formula  system  functional  remark  result
gas-phase reaction Ru(C2H5)Cp(CO)2 + HOSiH2OSiH2OH → Ru(OSiH2OSiH2OH)Cp(CO)2 + C2H6  path: proton relay through the neighboring OH; second reactant: a molecular model of a pair of neighbouring silanols; surface modeled: silica  PW6B95-D3(BJ)//ωB97X-D3(BJ)  not checked against measurements; DFT didn't confirm the whole path; the direct proton transfer may be lower  transition-state enthalpy at 298 K (relative to the separated reactants, singlet path, step 1 of 2) 117.1 kJ/mol
the gas-phase insertion B(CH3)3 + GeH2 → CH3B(CH3)GeH2CH3  -  r2SCAN-D4//ωB97X-D3(BJ)  the same calculation in ωB97M-V missed its lab check on activation energies  transition-state enthalpy at 298 K (relative to the separated reactants, singlet path, step 2 of 2) -73.5 kJ/mol
the gas-phase ligand exchange Pt(acac)2 + SiH(CH3)3 → PtH(acac) + Si(CH3)3(OC(CH3)(CHC(CH3)(O)))  acac: acetylacetonate  PBE0-D3(BJ)//ωB97X-D3(BJ)  not checked against measurements  transition-state enthalpy at 298 K (relative to the separated reactants, singlet path, step 1 of 2) 99.2 kJ/mol
ligand redistribution Co(CH2CHCH2)(CO)3(g) + TiCl4(g) → CoCl(CO)3(g) + Ti(CH2CHCH2)Cl3(g)  -  PW6B95-D3(BJ)//ωB97X-D3(BJ)  not checked against measurements  transition-state enthalpy at 298 K (relative to the separated reactants, singlet path, step 1 of 2) 69.8 kJ/mol
gas-phase ligand exchange Rh(acac)(cod) + Al(CH3)2Cl → Rh(cod)Cl + Al(acac)(CH3)2  acac: acetylacetonate, cod: 1,5-cyclooctadiene  PW6B95-D3(BJ)//ωB97X-D3(BJ)  not checked against measurements  transition-state enthalpy at 298 K (relative to the separated reactants, singlet path, step 2 of 2) -86.5 kJ/mol
ligand redistribution RhCl(CO)2(g) + SiF4(g) → RhF(CO)2(g) + SiClF3(g)  -  r2SCAN-D4//ωB97X-D3(BJ)  not checked against measurements  transition-state enthalpy at 298 K (relative to the separated reactants, singlet path, step 1 of 2) -6.9 kJ/mol
gas-phase silylation Pt(CH3)2(COD) + Si2Cl6 → Pt(SiCl3)(CH3)(COD) + SiCl3CH3  cod: 1,5-cyclooctadiene  r2SCAN-D4//ωB97X-D3(BJ)  not checked against measurements; part of the path wasn't followed, so the barrier may be higher  transition-state enthalpy at 298 K (relative to the separated reactants, singlet path, step 1 of 2) 127.9 kJ/mol
gas-phase reaction RhF6 + HCOOH → Rh(HCOO)F5 + HF  -  r2SCAN-D4//ωB97X-D3(BJ)  the same calculation in ωB97M-V missed its lab check on activation energies  transition-state enthalpy at 298 K (relative to the separated reactants, quartet path, step 2 of 3) 115.5 kJ/mol